Calculated properties

transition-state theory on rev-vdW-DF2//r2SCAN+rVV10 run on clean ruthenium (0001) surface, reaction HfCl4 → HfCl3* + Cl* at a full inhibitor layer of benzenethiol (bound by PhSH → C6H5S* + ½ H2; 1.9 per nm²), less one molecule per cell,, 1.57 nm² surface unit cell, gas-phase pressure of 10 Pa (remark: not checked against measurements; the product can fall back, so it assumes a further step that takes 1 s; with estimated vibrations) finished: lg(r_net / s⁻¹) per site, competing pathways excluded, T = 150 °C = -1.6, lg(r_net / s⁻¹) per site, competing pathways excluded, T = 250 °C = -1.2, lg(r_net / s⁻¹) per site, competing pathways excluded, T = 350 °C = -0.9
transition-state theory on optB88-vdW//r2SCAN+rVV10 run on clean copper (111) surface, reaction [C3H2N2]H* + HfCl4 → [C3H2N2]HfCl3* + HCl at a full inhibitor layer of imidazole (bound by imidazole → C3H3N2* + ½ H2; 6.1 per nm²), 1.48 nm² surface unit cell, gas-phase pressure of 10 Pa (remark: not checked against measurements; with estimated vibrations) finished: lg(r_net / s⁻¹) per site, competing pathways excluded, T = 150 °C = -20.1, lg(r_net / s⁻¹) per site, competing pathways excluded, T = 250 °C = -16.2, lg(r_net / s⁻¹) per site, competing pathways excluded, T = 350 °C = -13.6
rev-vdW-DF2//r2SCAN+rVV10 run on clean molybdenum (110) surface, reaction MoF6 → MoF4* + F* + F* at a full inhibitor layer of bis(dimethylamino)dimethylsilane (bound by SiMe2(NMe2)2 → SiC6H17N2* + ½ H2; 2.0 per nm²), 1.54 nm² periodic slab model (remark: not checked against measurements; its electronic state is in doubt; the inhibitors move aside, over an unknown barrier) finished: ΔE_rxn (separated reactants → adsorbed products) = -3.40 eV
transition-state theory on r2SCAN+rVV10 run on a-SiO₂ (4.1 OH/nm²), reaction O-H* + RuCpEt(CO)2 → O-Ru(C5H5)(CO)2* + C2H6 (RuCpEt(CO)2 = dicarbonyl(cyclopentadienyl)(ethyl)ruthenium) at a full inhibitor layer of bis(dimethylamino)dimethylsilane (bound by SiMe2(NMe2)2 + H* → SiC4H12N* + C2H7N; 2.1 per nm²), 1.45 nm² surface unit cell, gas-phase pressure of 10 Pa (remark: not checked against measurements; a structure isn't fully relaxed; from a constrained structure, not a true saddle; one patch of a glass that a learned potential made; the final products' energy is unknown; the slab has a lower form; with estimated vibrations) finished: lg(r_net / s⁻¹) per site, competing pathways excluded, T = 150 °C = -34.0, lg(r_net / s⁻¹) per site, competing pathways excluded, T = 250 °C = -27.7, lg(r_net / s⁻¹) per site, competing pathways excluded, T = 350 °C = -23.4
rev-vdW-DF2//r2SCAN+rVV10 run on amorphous WO3 with 4.1 OH per nm² (a model of tungsten's native oxide), HfCl4 adsorbed on a full inhibitor layer of 3-hexyne (bound by hexyne + H* → C6H11*; 2.7 per nm²), 1.46 nm² cell (remark: not checked against measurements; one patch of a glass that a learned potential made) finished: molecular ΔE_ads (negative for binding) = -0.34 eV
transition-state theory on rev-vdW-DF2//r2SCAN+rVV10 run on a-HfO₂ (6.7 OH/nm²), reaction O-H* + Mo(cht)(CO)3 → O-Mo(CO)3(cht·H)* (Mo(cht)(CO)3 = tricarbonyl(cycloheptatriene)molybdenum), 1.19 nm² surface unit cell, gas-phase pressure of 10 Pa (remark: this method missed its lab check on sticking probabilities; a higher saddle may lie on the way; a lower path may exist; one patch of a glass that a learned potential made; with estimated vibrations) finished: log10 of the forward rate constant from the adsorbed state (s⁻¹) at 250 °C = -3.5
transition-state theory on r2SCAN+rVV10 run on bare W(110), reaction [C6H5N]H* + AlMe3 → [C6H5N]AlMe2* + CH4 (AlMe3 = trimethylaluminium) at a full inhibitor layer of aniline (bound by aniline → C6H6N* + ½ H2; 2.7 per nm²), 1.48 nm² cell, gas at 10 Pa (remark: not checked against measurements; with estimated vibrations) finished: log10 of the pre-exponential factor for the reaction from the adsorbed state in s⁻¹ at 250 °C = 13.1
transition-state theory on r2SCAN+rVV10 run on β-Si₃N₄(0001) with Cl and NH coverages of 6.0 and 6.0 nm⁻², reaction Ru(tmm)(CO)3 → Ru(tmm)(CO)2* + CO (Ru(tmm)(CO)3 = tricarbonyl(trimethylenemethane)ruthenium), 1.50 nm² surface unit cell, gas-phase pressure of 10 Pa (remark: this method missed its lab check on sticking probabilities) finished: lg(r_net / s⁻¹) per site, competing pathways excluded, T = 150 °C = -17.7, lg(r_net / s⁻¹) per site, competing pathways excluded, T = 250 °C = -14.1, lg(r_net / s⁻¹) per site, competing pathways excluded, T = 350 °C = -11.7, lg(r_net / s⁻¹) per site, competing pathways excluded, T = 450 °C = -9.9